r²SCAN predicts that V_O with added H near the a-HfO$_{2}$/a-SiO$_{2}$ interface (d$_{int}$ = 5.5 Å (in a-SiO$_{2}$, from interface #1)) (remark: one site in one model; this method missed its lab check) has a relaxed Si-H bond length, charge +1 of 1.449 Å, a harmonic Si-H stretching-mode wavenumber (q = +1) of 2432 cm-1, an anharmonic Si–H stretch-mode frequency at charge state +1 of 2376 cm-1, a harmonic Si–D stretching frequency, charge state +1 of 1750 cm-1 and an anharmonic Si-D stretch wavenumber at charge state +1 of 1721 cm-1.